Calculated properties

r2SCAN+SOC predicts that a Ga substitutional on Ge (4-fold site) in tetragonal La2AgCu4Ge3 (space group No. 115) (sublattice concentration 1/12) has a N(E) within ~0.4 eV of E_F of 0.399 states/eV per atom.